[HSE06] LaCaSe2 (space group #141), neutral La-on-Ca antisite, 32-atom cell, from the pure elements (remark: doubtful: it includes the strain energy of another functional's geometry): E_f = -0.23 eV
[PBEsol+D3(BJ)] Al4Ga3P7 (space group #146), neutral vacancy on the Al sublattice (site 1 of 2), 28-atom cell, from the pure elements (remark: doubtful: it includes the strain energy of another functional's geometry): E_f = 5.33 eV
[PET-OMat-S (machine-learned potential)] AlCo2Mo (space group #123), neutral C in an interstitial position, 32-atom cell, from the pure elements: E_f = 0.42 eV
[OFR2] Al4TaSc (space group #216), neutral vacancy on the Sc sublattice, 24-atom cell, from the pure elements: E_f = 3.55 eV
[PBEsol] VAlO4 (space group #13), neutral vacancy on the O sublattice (next to 2 Al and 1 V), 24-atom cell, from the pure elements: E_f = 4.16 eV
[optPBE-vdW] Co2Ru7Mo (space group #8), neutral vacancy on the Ru sublattice (site 7 of 7), 30-atom cell, from the pure elements (remark: doubtful: it includes the strain energy of another functional's geometry): E_f = 1.88 eV
[MACE-MPA-0 (machine-learned potential)] Ni5CoFe2 (space group #55), neutral Co-on-Ni antisite (site 3 of 3), 32-atom cell, from the pure elements: E_f = 0.14 eV
[SOGGA11] Ga4V2Mg (space group #139), neutral vacancy on the Ga sublattice, 28-atom cell, from the pure elements (remark: doubtful: it includes the strain energy of another functional's geometry): E_f = 1.05 eV
[PET-OMat-S (machine-learned potential)] TiMg2O4 (space group #55), neutral Mg-on-Ti antisite, 28-atom cell, from the pure elements: E_f = 6.25 eV
[r2SCAN] HfZrSnN (space group P-6m2), neutral N vacancy, 32-atom cell, from the pure elements (remark: doubtful): E_f = 3.58 eV
[PBEsol] InPd3Nb12 (space group #47), neutral vacancy on the Pd sublattice (site 2 of 2), 32-atom cell, from the pure elements: E_f = 3.96 eV
[r2SCAN+SOC] Bi2Pd3S2 (space group #199), neutral vacancy on the Bi sublattice, 28-atom cell, from the pure elements (remark: doubtful: it includes the strain energy of another functional's geometry): E_f = 1.14 eV
[PBEsol] Al3Ga3NAs5 (space group #6), neutral Ga-on-Al antisite (next to 1 N), 24-atom cell, from the pure elements: E_f = 0.59 eV
[PBEsol] In3Au3Sr (space group #59), neutral vacancy on the Au sublattice (7-fold site), 28-atom cell, from the pure elements (remark: doubtful): E_f = 1.31 eV
[MS1] Pd3Y4Ge (space group #25), neutral H in an interstitial position, 32-atom cell, from the pure elements (remark: doubtful: it includes the strain energy of another functional's geometry): E_f = -0.55 eV
[HSE06] Bi2MnTe4 (space group #2), neutral vacancy on the Bi sublattice (7-fold site), 28-atom cell, from the pure elements (remark: not the ground state; doubtful: it includes the strain energy of another functional's geometry): E_f = 2.55 eV
[PET-MAD-S 1.6 (machine-learned potential)] NiPt5Ge3 (space group #8), neutral vacancy on the Ge sublattice (next to 2 Ni and 7 Pt), 27-atom cell, from the pure elements: E_f = 1.85 eV
[r2SCAN+D3(BJ)-ATM] Mg5Sr2Si3 (space group #99), neutral vacancy on the Si sublattice (site 2 of 3), 30-atom cell, from the pure elements (remark: doubtful: it includes the strain energy of another functional's geometry): E_f = 1.60 eV
[LDA] SnCdSe2 (space group #2), neutral Cd-on-Sn antisite (site 2 of 2), 24-atom cell, from the pure elements (remark: doubtful: it includes the strain energy of another functional's geometry): E_f = 0.10 eV
[MS1] GaIn5N4As2 (space group #8), neutral Li in an interstitial position, 24-atom cell, from the pure elements (remark: doubtful: it includes the strain energy of another functional's geometry): E_f = 0.01 eV
[PBEsol] Cu3Y2Si (space group #69), neutral vacancy on the Si sublattice, 36-atom cell, from the pure elements: E_f = 2.40 eV
[LDA] Cu2MgCa2 (space group #164), neutral H in an interstitial position, 30-atom cell, from the pure elements (remark: doubtful: it includes the strain energy of another functional's geometry): E_f = -0.74 eV
[HSE06+D3(BJ)] W3TaS7Se (space group #6), neutral Se-on-W antisite (next to 5 S and 1 Se), 24-atom cell, from the pure elements (remark: doubtful: it includes the strain energy of another functional's geometry): E_f = 5.99 eV
[r2SCAN] LaYCN2O2 (space group P3m1), neutral La vacancy, 28-atom cell, from the pure elements: E_f = 12.89 eV